DFT results

Task: estimate the DFT (r2SCAN) result for ZrCoGe2 (P4/nmm).
Answer: plasma frequency 3.92 eV, rms Fermi velocity 4.70 ×10⁵ m/s, resistivity times mean free path 16.1 ×10⁻¹⁶ Ω m², lowest plasma frequency 3.04 eV, highest plasma frequency 4.30 eV and resistivity times mean free path along best axis 13.7 ×10⁻¹⁶ Ω m²